Simulation summary

a C dangling bond (backed by three Si) near the interface of SiO2 on the polar faces of 4H-SiC, 0.8 Å into the 4H-SiC from interface 2, the C face, (000-1), of 4H-SiC against SiO2, total charge 0, reaction: C-H → bare C + H in a nearby bond by RPBE (remark: one path at one site in one model; the same calculation in HSE06 missed its lab check) → activation energy of the forward reaction 3.38 eV, activation energy for the reverse reaction, Ea,r 0.25 eV, energy of the final state relative to the initial state 3.13 eV
regular Si–Si bond near the Si(001)/SiO2 interface, 0.2 Å into the amorphous SiO2 from interface 2, total charge 0, reaction: Si-Si + H2O → Si-OH + H-Si by RPBE (remark: one path at one site in one model; the bonds that change differ from those named; an end point may not be fully relaxed; not checked against measurements) → activation energy of the forward reaction 2.36 eV, activation energy for the reverse reaction, Ea,r 1.68 eV, energy of the final state relative to the initial state 0.68 eV
near-interface N dangling bond back-bonded to three Ga for Si3N4 on polar GaN faces, 1.0 Å into the GaN from interface 2, the N face, (000-1), of GaN against Si3N4, total charge 0, reaction: among the atoms of N• + H2, a step that breaks N-Si and forms N-H and Si-N by LC-ωPBE (remark: one path at one site in one model; a more direct path may be much lower; the dangling bond's spin starts on another atom; not checked against measurements) → activation energy of the forward reaction 1.08 eV
a regular Si-O bond near the interface of SiO2 on the polar faces of GaN, 1.3 Å into the amorphous SiO2 from interface 1, the Ga face, (0001), of GaN against SiO2, total charge 0, reaction: among the atoms of Si-O + H2, a step that breaks Ga-O and H-H and forms Ga-H and O-H by r²SCAN+rVV10 (remark: one path at one site in one model; a more direct path may be much lower; not checked against measurements) → activation energy of the forward reaction 2.66 eV, activation energy for the reverse reaction, Ea,r 2.44 eV
twofold-coordinated N with a dangling bond (bonded to two Si) near Si3N4/Al0.25Ga0.75N interfaces on polar Al0.25Ga0.75N faces, 3.3 Å into the amorphous Si3N4 from interface 1, the metal face, (0001), of Al0.25Ga0.75N against Si3N4, total charge 0, reaction: N-H + H′2 → N-H′ + HH′ by HISS (remark: one path at one site in one model; not checked against measurements) → activation energy of the forward reaction 2.06 eV, activation energy for the reverse reaction, Ea,r 2.06 eV, energy of the final state relative to the initial state 0.00 eV
SiO2 on Si0.75Ge0.25(001) strained to Si, Si dangling bond (backed by two Si and one Ge, a centre of the Pb family) near the interface, 0.9 Å into the Si0.75Ge0.25 from interface 1, total charge 0, reaction: Si-H → bare Si + H in a nearby bond by HISS (remark: one path at one site in one model; more than one step, with one saddle converged; the same calculation in HSE06 missed its lab check) → activation energy of the forward reaction 2.85 eV
an O vacancy near the interface of amorphous Al2O3 on bixbyite In2O3(001), 5.2 Å into the amorphous Al2O3 from interface 1, total charge +2, reaction: H in the O vacancy + H on a nearby anion → the vacancy + H2 by HISS (remark: one path at one site in one model; not checked against measurements) → activation energy of the forward reaction 0.74 eV, activation energy for the reverse reaction, Ea,r 0.40 eV, energy of the final state relative to the initial state 0.34 eV
V_O near the GeO2/Ge(001) interface, 0.6 Å into the amorphous GeO2 from interface 1, total charge +1, reaction: among the atoms of Ge-H-Ge, a step that breaks Ge-H and forms Ge-Ge and O-H by HISS (remark: one path at one site in one model; a more direct path may be much lower; an end point may not be fully relaxed; may include a change elsewhere in the stack; more than one step, with one saddle converged; not checked against measurements) → activation energy of the forward reaction 1.55 eV
V_O near the a-SiO2/a-InGaZnO4 interface, 5.9 Å into the amorphous SiO2 from interface 2, total charge 0, reaction: Si-Si + a free H atom → Si• + H-Si, or a bridge of H by r²SCAN+rVV10 (remark: one path at one site in one model; the start is hardly a minimum; not checked against measurements) → activation energy of the forward reaction 0.01 eV
Si4O5N2 on (001) silicon, Si dangling bond (backed by three Si, a centre of the Pb family) near the interface, 0.9 Å into the Si from interface 1, total charge 0, reaction: Si-H + HF → Si-F + H2 by r2SCAN (remark: one path at one site in one model; the reactants have a lower arrangement; not checked against measurements) → activation energy of the forward reaction 1.32 eV, energy of the final state relative to the initial state -0.64 eV
regular O atom near the a-HfO2/a-In3GaZn2O8 interface, 6.4 Å into the amorphous In3GaZn2O8 from interface 1, total charge +1, reaction: O-H → H on another O, sought towards the channel's middle by r2SCAN (remark: one path at one site in one model; may include a change elsewhere in the stack; not checked against measurements) → activation energy of the forward reaction 0.32 eV, activation energy for the reverse reaction, Ea,r 0.04 eV, energy of the final state relative to the initial state 0.28 eV
O vacancy near the interface in HfO2/SiO2/Si(001), 1.6 Å into the amorphous HfO2 from interface 2, the first interface of SiO2 with HfO2, total charge +1, reaction: H in the O vacancy → the vacancy + H on a nearby anion by r2SCAN (remark: one path at one site in one model; an end point may not be fully relaxed; not checked against measurements) → activation energy of the forward reaction 2.94 eV, activation energy for the reverse reaction, Ea,r 0.61 eV, energy of the final state relative to the initial state 2.34 eV
a regular As-As bond near the interface of Al2O3 on As-terminated GaAs(001), 1.0 Å into the GaAs from interface 1, the upper As-terminated (001) face of GaAs against Al2O3, total charge 0, reaction: As-As + H2O → As-OH + H-As by r2SCAN (remark: one path at one site in one model; an end point may not be fully relaxed; more than one step, with one saddle converged; not checked against measurements) → activation energy of the forward reaction 1.64 eV, activation energy for the reverse reaction, Ea,r 0.38 eV